Calculated properties

K₂LiAlH₆ (space group Fm3̄m, cubic), +0.8% biaxial strain parallel to (001)
functional: DFT (PBEsol)
total energy per atom referenced to zero strain: 0.276 meV atom⁻¹
mean in-plane stress (negative in compression): 0.475 GPa

Ni₆SiAs (space group P4/mmm, tetragonal)
functional: optB86b-vdW
formation energy per atom: -0.3 eV atom⁻¹

ordered Mg₀.₂₅Cd₀.₂₅Zn₀.₅Te (space group P4̄2m, tetragonal)
functional: PET-MAD-S 1.6+D3(BJ) (machine-learned potential)
stiffness matrix element C44: 24.40 GPa
Poisson's ratio (Voigt–Reuss–Hill average): 0.317
speed of sound (longitudinal, polycrystalline): 3.601 km/s
S-wave velocity of the polycrystalline material: 1.862 km/s
Debye temperature from elastic constants: 198.2 K

Cs3WO3F3 (space group R3)
functional: HSE06 hybrid DFT
calculated min. direct gap: 6.191 eV

Li₇Sb (space group P6̄m2, hexagonal)
functional: HSE06 hybrid DFT
electronic DOS in a window of about ±0.2 eV centered on the Fermi energy: 0.212 states/eV per atom

ordered CdSe₀.₂₅Te₀.₇₅ (space group P4/mmm, tetragonal)
functional: r2SCAN meta-GGA
electronic DOS in a window of about ±0.2 eV centered on the Fermi energy: 0.324 states/eV per atom

Ba₂Ca₃Bi₂O₂ (space group P4̄m2, tetragonal)
functional: r2SCAN meta-GGA
formation energy per atom: -1.9 eV atom⁻¹

Co₃NiSi₄ (space group R3, rhombohedral)
functional: HSE06 hybrid DFT
electronic DOS in a window of about ±0.2 eV centered on the Fermi energy: 0.277 states/eV per atom